Simulation summary

## loss of CO from W(CO)4(NH3) to give W(CO)3(NH3) in the gas phase
r²SCAN-D4//ωB97X-D3(BJ) results
remark: not checked against measurements
dissociation energy at 0 K: 2.05 eV

## CoCp2 adsorbed on bare Ir(111), non-dissociative adsorption, θ = 0.98 nm⁻²
r²SCAN+rVV10 results
remark: this method missed its lab check; partly dissociated, with a bond stretched by over 18%
E_ads (negative for stable adsorption): -2.29 eV

## the aqueous cleavage of the Si-Si bond of Si(SiH3)(PH2)(OH)-SiH3 (a cluster model of silicon with phosphorus) by OH⁻, 3 further explicit waters, etchant at 1 mol/L, associative path
ωB97M-V/SMD//B3LYP-D4 results
remark: this method missed its lab check
electronic energy of the product complex relative to the isolated reactants: -166.2 kJ mol⁻¹

## Si44N62H26 model of a-SiN:H with 20% hydrogen content, one CO molecule
r²SCAN on r²SCAN+rVV10 geometries results
remark: not checked against measurements; the glass is a bond-switching model; for the intact gas, which may also react with the glass; in some cells what the saddle joins is unconfirmed, or the gas reacts beyond the saddle
gas permeation barrier, taken as the maximum insertion energy along the easiest path through the glass with respect to the free gas (median of 5 supercells): 2.93 eV
5-cell median of the bottleneck energy on the easiest diffusion path through the glass, relative to the most stable site: 2.32 eV

## (CH3)3CNH2* → (CH3)3CNH* + H* on the Si-terminated Mo5Si3(110) surface
harmonic transition-state theory on r²SCAN+rVV10//rev-vdW-DF2 results
remark: the same calculation in rev-vdW-DF2 missed its lab check on barriers
log10 of the forward rate constant in s⁻¹ at 200 °C: 5.6
log10 of the forward rate constant in s⁻¹ at 300 °C: 6.8
log10 of the forward rate constant in s⁻¹ at 400 °C: 7.6
log₁₀(k_−1/s⁻¹), reverse step, per site with θ = 1 for each reacting adsorbate, T = 300 °C: -1.5
log10 of the reactive sticking coefficient at 300 °C: -1.5

## rutile SnO2, N_O, charge +2, spin 1/2, about C1 symmetry, nucleus: O with 1 N at 1.40 Å and 3 Sn at 2.20 to 2.44 Å, 1.4 Å from the atom with the most spin
r²SCAN on HSE06 geometries results
remark: this charge is never the stable one; in a test radical the isotropic part was over 25% off the all-electron value
a_iso(¹⁷O): -20.2 MHz
¹⁷O axial hyperfine parameter b with A∥ = a + 2b: -18.9 MHz

## the gas-phase dissociative electron attachment e⁻ + InMe(SH) → InMe⁻ + SH
B2GP-PLYP-D3(BJ)//ωB97X-D3(BJ) results
remark: not checked against measurements
minimum energy thermochemically required for the reaction at 0 K: 1.68 eV

## a-InGaZnO4, Ga atom (bonded to 4 O at 1.86 to 1.93 Å), undefected host, quenched structure no. 4
LAK on r²SCAN geometries results
remark: such values missed their lab check; a learned potential made the glass
C_Q (e²qQ/h) of ⁷¹Ga: 14.8 MHz